DFT results

Within PBE, P substituting for Ge (next to 4 Sn) in trigonal Sn$_{3}$Ge$_{2}$Si (P3m1) (12.5% P-doped) is found to have an electronic density of states near the Fermi level (within about 0.4 eV) of 0.145 states/eV per atom. Within PET-OMat-S+D3(BJ) (machine-learned potential), a two-dimensional crystal of tetragonal CuCl (copper monochloride) (P4$_{2}$/ncm) (4 layers thick) is found to have a cleavage energy E$_{cl}$ of 0.35 J/m^2. A (110) slab of cubic CsRbSnBr$_{6}$ (F-43m) (3.9 Å thick film) was studied in PBE, where its EA equals 4.53 eV. Within PBEsol, a (001) slab of monoclinic Hg$_{2}$As$_{3}$I (C2/c) (4.2 Å thick film) is found to have a calculated minimum direct band gap of 1.414 eV. A slab cut parallel to the (001) plane of RhCo (~8 Å thick ({10-11} of the parent hexagonal lattice), outermost Co replaced by Ru) was studied in r²SCAN, where its net spin moment equals 0.78 Bohr magnetons per atom. Within r²SCAN, a neutral Pd vacancy (next to 6 Pd and 6 Pt) in PtPd2 (P-3m1) (24-atom cell) is found to have a mean radial shift ⟨Δr⟩ of the defect's first neighbours (negative if inward) of -0.031 Å and a maximum host-atom displacement of 0.067 Å. Within PBEsol, a (100) slab of orthorhombic Ti$_{2}$NiSn (Ama2) (9.1 Å thick film) is found to have a density of states at the Fermi energy of 1.081 states/eV per atom. Within HSE06, a neutral As vacancy defect in tetragonal In$_{3}$PAs$_{2}$ (I-4m2) (30-atom supercell at -1.5% (001) epitaxial strain) (remark: doubtful) is found to have a net μ$_{spin}$ per cell of 1 Bohr magnetons. Within PBE+D3(BJ), a two-dimensional crystal of hexagonal WS$_{2}$ (tungsten(IV) sulfide) (P6$_{3}$/mmc) (3 layers thick) is found to have a mean nearest-neighbour (NN) spacing of 2.409 Å, a vertical distance between the top and bottom atoms of 15.32 Å and an average interlayer spacing of 6.084 Å. Al4AsPS3 (P-6m2) was studied in PBE+D3 (remark: doubtful: the cell and its end members may not have kept one structure), where its mixing energy relative to Al$_{4}$P$_{2}$S$_{3}$ and Al$_{4}$As$_{2}$S$_{3}$ in the P-6m2 structure equals 17.61 meV per atom. Within HSE06@PBE, monoclinic CaH$_{4}$CdO$_{4}$ (P2/m) is found to have a calculated energy band gap of 4.26 eV. Within rigid-ion Morse (force field), orthorhombic Ti$_{2}$GeO$_{6}$ (C222) is found to have a Voigt–Reuss–Hill shear modulus of 18.60 GPa, an aggregate Young's modulus Y (VRH) of 52.48 GPa and a maximum phonon frequency at Γ (simulation cell) of 1006 cm⁻¹.